Hf₃Sb₂S₃ [P6̄2m, No. 189], (101̄0)-oriented surface, 6.2 Å film
functional: GGA-PBEsol
average nearest-neighbor distance: 2.472 angstrom
height difference between the highest and lowest nuclei in the film: 4.447 angstrom
minimum distance between any two atoms: 2.262 angstrom

In2GaAlP3Sb [Pmm2]
functional: r²SCAN
atomic volume: 24.9 Å^3/atom

PbPd2As2 [P4/nmm], neutral Pb vacancy, 30-atom cell, from the pure elements
functional: SevenNet-l3i5 (machine-learned potential)
remark: doubtful: it relaxed to a cell whose proportions differ from the given one's by over 8%
formation enthalpy: 0.54 eV

Hf₃N₂O₃ [Cmcm, No. 63], carbon substituting for nitrogen (CN), 12.5% C
functional: GGA-PBEsol
lattice parameter along the a axis: 4.045 angstrom
length of lattice vector b: 10.47 angstrom
length of lattice vector c: 10.50 angstrom
average distance from the impurity site to the 4 nearest atoms: 2.176 angstrom
change in average atomic volume: 0.549 %

C15 SrIr₂, ruthenium substituting for iridium (RuIr), 1 in 16
functional: vdW-DF-cx
remark: doubtful: it includes the strain energy of another functional's geometry
energy of substitution: 0.81 eV

ordered NiGe₀.₅Si₀.₅ [P2₁/m, No. 11], (010)-oriented surface, 5.0 Å film
functional: LDA
average DOS within approximately ±0.2 eV of the Fermi level: 0.428 states/eV per atom

TlBiSe₂ [R3̄m, No. 166], (112̄0)-oriented surface, 8.6 Å film
functional: GGA-PBEsol
electron affinity: 3.65 eV

LaSbO₄ [Pbcn, No. 60], (010)-oriented surface, 6.5 Å film
functional: r²SCAN
γ_surf: 1.03 J/m^2

NiCu₂, (111)-oriented film, about 13 Å thick, with Ta for the outermost Cu
functional: RPBE
average DOS within approximately ±0.2 eV of the Fermi level: 0.834 states/eV per atom
spin polarization near EF: 18.92 %
largest local spin magnetic moment μ_spin: 0.692 Bohr magnetons

Hf3S4Se2 [C2/m]
functional: PET-OMat-S+D3(BJ) (machine-learned potential)
polycrystalline shear modulus in the Voigt-Reuss-Hill approximation: 27.85 GPa
E_Hill: 67.69 GPa

Hg2ZnTe3 [Cc]
functional: PET-MAD-S 1.6 (machine-learned potential)
ΘD (elastic): 156.4 K

SnSSe, atomically thin sheet
functional: GGA-PBE
remark: doubtful
VBM depth below vacuum: 6.39 eV

ordered In₀.₂₅Ga₀.₇₅P [Cm, No. 8], (010)-oriented surface, 7.8 Å film
functional: PBE0@PBE
VBM depth below vacuum: 6.09 eV

Cd2SSe [P3m1], (11-20) surface, 4.2 Å film
functional: GGA-PBEsol
electron affinity: 3.76 eV

Nb₂SC [Imm2, No. 44], (010)-oriented surface, 7.9 Å film
functional: GGA-PBE
average DOS within approximately ±0.2 eV of the Fermi level: 0.670 states/eV per atom

ordered Sn₀.₅Si₀.₅O₂ [Cmmm, No. 65], zirconium substituting for tin (ZrSn), under +2% of biaxial strain in the (001) plane ({001} on the underlying tetragonal axes), 1 in 4
functional: GGA-PBEsol
calculated largest Eg near the Fermi energy: 2.158 eV
calculated HOMO-LUMO energy gap ΔEHL: 2.158 eV